Crystal; Space group; System; Method; Result
ScTaIr2; Cmmm; -; r²SCAN; cell volume per atom 16.3 Å³ per atom
BaHgIn3; I-4m2; -; HISS; cell volume per atom 29.3 Å³ per atom
MgPb2SnSe2S2; P2/m, No. 10; -; SCAN; heat of formation -0.73 eV per atom
Ga2AlAsSb2; P3m1; +0.75% uniaxial strain along [0001]; r²SCAN; "N(E) within ~0.2 eV of E_F 0.019 states/eV per atom; energy difference ΔE with respect to the unstrained lattice 0.523 meV atom⁻¹; uniaxial normal stress (compression negative) 0.828 GPa"